Simulation summary

- TlLiMg3O4 in Cm: DFT-HSE06 (remark: without LO-TO splitting) top zone-centre optical mode 630 cm-1